| Crystal | Symmetry | Functional | Mean atomic volume [A^3/atom] |
|---|---|---|---|
| RhPd5 | No. 65 | r²SCAN+D3(BJ)-ATM | 14.6 |
| Al3GaSe3S2 | Cm | MACE-MPA-0 (machine-learned potential) | 21.1 |
| ordered BaSn0.75Si0.25Ge | No. 1 | r²SCAN | 30.7 |
| BeAg2SiTe4 | No. 82 | PBEsol | 27.2 |
| ScAg8Zn2 | No. 12 | r²SCAN | 17.0 |
| Mn3NiSe6 | No. 148 | MACE-MPA-0 (machine-learned potential) | 19.8 |
| SrScIn | P4/nmm | r²SCAN | 32.4 |
| ZnGa2Po4 | No. 121 | PET-MAD-S 1.6 (machine-learned potential) | 32.9 |